According to PBE0@PBE, AlB3N2As2 (space group No. 25) has a computed smallest direct gap of 2.362 eV.